Computed values

PBEsol on HSE06 geometries run on diamond cubic Si, pair made of substitutional Se and substitutional Sn, charge +1, spin 1/2, about C3v symmetry, nucleus: Si with 4 Si at 2.36 Å, 5.81 Å from the atom with the most spin, mean of 6 alike (remark: probably depends on the cell's size; the isotropic part lacks core polarization) finished: isotropic ²⁹Si hyperfine parameter A_iso = -16.8 MHz, A_dip(²⁹Si) (A∥ = A_iso + 2A_dip) = -0.42 MHz